Simulation summary

Formula, Space group, Case, Functional, Remark, Result
Ru2CuAl6 intermetallic, "C2/m, no. 12", +2.4% uniaxial strain along [100], PBEsol, -, density of states N(E) averaged over approximately EF ± 0.2 eV 0.218 states/eV per atom; elastic strain energy 4.451 meV/atom; uniaxial stress (tension positive) 4.183 GPa
trigonal barium silicide, -, -, AM05, -, density of states N(E) averaged over approximately EF ± 0.2 eV 0.336 states/eV per atom; mean magnitude of the group velocity on the Fermi surface 5.720 10⁵ m/s
TiGa2 intermetallic, "Cmmm, no. 65", "+2.4% uniaxial strain along [010], other dimensions held", r²SCAN, -, density of states N(E) averaged over approximately EF ± 0.2 eV 0.415 states/eV per atom; elastic strain energy 4.581 meV/atom; uniaxial stress (tension positive) 4.438 GPa
SnZrSe2Te2, "Cm, no. 8", "-3.6% biaxial strain in the (100) plane, other dimensions held", LDA, -, density of states N(E) averaged over approximately EF ± 0.2 eV 0.271 states/eV per atom
Au, Fm-3m, -1.5% biaxial strain in the (111) plane, MVS, -, density of states N(E) averaged over approximately EF ± 0.2 eV 0.256 states/eV per atom; mean magnitude of the group velocity on the Fermi surface 14.87 10⁵ m/s
scandium indium silicide (ScInSi2), "P-3m1, no. 164", -, HSE06, -, density of states N(E) averaged over approximately EF ± 0.2 eV 0.223 states/eV per atom
Cr3Co7 intermetallic, "C2/m, no. 12", on the lattice of Cr3Ir7, PBEsol, doubtful, density of states N(E) averaged over approximately EF ± 0.2 eV 1.817 states/eV per atom; spin polarization P close to the Fermi level -28.03 %; largest local spin magnetic moment μ_spin 2.427 μ_B
copper manganese selenide (CuMn2Se4), "C2/m, no. 12", -, HSE06, -, density of states N(E) averaged over approximately EF ± 0.2 eV 0.302 states/eV per atom; spin polarization P close to the Fermi level 99.25 %; largest local spin magnetic moment μ_spin 4.223 μ_B
TiCu2Al4, R-3m, -, PBEsol, -, density of states N(E) averaged over approximately EF ± 0.2 eV 0.339 states/eV per atom
barium technetium oxide (Ba2TcO4), "I4/mmm, no. 139", on the lattice of Sr2TcO4, PBEsol, -, density of states N(E) averaged over approximately EF ± 0.2 eV 0.317 states/eV per atom
calcium palladium phosphide (CaPdP), "P6_3/mmc, no. 194", -, PBEsol, -, density of states N(E) averaged over approximately EF ± 0.2 eV 0.601 states/eV per atom; VRH shear modulus G 38.90 GPa; polycrystalline Young's modulus (Hill) 101.8 GPa; elastic stiffness c11 190.7 GPa; elastic stiffness c12 109.9 GPa; elastic stiffness c13 43.84 GPa
AsSe2, "R-3m, no. 166", -, OFR2, -, density of states N(E) averaged over approximately EF ± 0.2 eV 0.543 states/eV per atom
WPd8 intermetallic, "I4/mmm, no. 139", -, r²SCAN, -, density of states N(E) averaged over approximately EF ± 0.2 eV 0.681 states/eV per atom; VRH shear modulus G 73.19 GPa; polycrystalline Young's modulus (Hill) 196.2 GPa; elastic stiffness c11 318.7 GPa; elastic stiffness c12 119.5 GPa; elastic stiffness c13 174.6 GPa
vanadium nitride (V4N), "Pm-3m, no. 221", -1% biaxial strain in the (110) plane, r²SCAN, -, density of states N(E) averaged over approximately EF ± 0.2 eV 1.080 states/eV per atom; elastic strain energy -1.274 meV/atom; average in-plane stress (σxx + σyy)/2 (tensile > 0) 0.810 GPa
barium zinc germanide (Ba2Zn7Ge), "P-4m2, no. 115", -, optPBE-vdW, -, density of states N(E) averaged over approximately EF ± 0.2 eV 0.725 states/eV per atom
Fe3TlCd2 intermetallic, "P4/mmm, no. 123", -, r²SCAN, -, density of states N(E) averaged over approximately EF ± 0.2 eV 0.459 states/eV per atom; spin polarization P close to the Fermi level -43.47 %; largest local spin magnetic moment μ_spin 3.074 μ_B; orbital moment m_orb of the most strongly magnetic element 0.055 μ_B
Ta3Ti2W3 intermetallic, "Immm, no. 71", +0.8% uniaxial strain along [001], HISS, -, density of states N(E) averaged over approximately EF ± 0.2 eV 0.658 states/eV per atom; elastic strain energy 0.861 meV/atom; uniaxial stress (tension positive) 1.624 GPa
CaCd intermetallic, "Pnma, no. 62", on the lattice of CaZn, r2SCAN+D4, -, density of states N(E) averaged over approximately EF ± 0.2 eV 0.709 states/eV per atom
TaRh2, Immm, -, vdW-DF-cx, -, density of states N(E) averaged over approximately EF ± 0.2 eV 1.109 states/eV per atom; mean magnitude of the group velocity on the Fermi surface 3.069 10⁵ m/s
YPdAl5, P4/mmm, +0.5% uniaxial strain along [100], HSE06, -, density of states N(E) averaged over approximately EF ± 0.2 eV 0.270 states/eV per atom; elastic strain energy 0.303 meV/atom; uniaxial stress (tension positive) 0.954 GPa
IrAg7 intermetallic, "Fm-3m, no. 225", at 12 GPa, r²SCAN, -, density of states N(E) averaged over approximately EF ± 0.2 eV 0.363 states/eV per atom
NbSeTe, -, "two-dimensional crystal, on the lattice of MoSeTe", PBEsol, -, density of states N(E) averaged over approximately EF ± 0.2 eV 1.508 states/eV per atom
Ca2N2S, "C2/c, no. 15", -, MS-PBEl, -, density of states N(E) averaged over approximately EF ± 0.2 eV 0.468 states/eV per atom
Ta, Fd-3m, -, MS2, -, density of states N(E) averaged over approximately EF ± 0.2 eV 1.101 states/eV per atom